At the r²SCAN level, lateral Cu transport along the coincidence interface of the (111) face of Rh with the Si-terminated (111) face of 3C-SiC (4:3 lattice match, 30° rotation, strains of 0.7% and 0.7% in SiC) (remark: this method missed its lab check; an idealized interface; may depend on the cell's width) shows an energy of the Cu interstitial or interstitialcy above the most stable state of Cu there of 3.38 eV.